Al (aluminum) [Fm-3m, No. 225], in tension along [210], other stresses relaxed by r2SCAN meta-GGA => smallest aluminum–aluminum separation at maximum stress between atoms that were neighbours at zero strain 2.79 Å, maximum Al-Al distance at maximum stress among pairs that are neighbors at zero strain 3.16 Å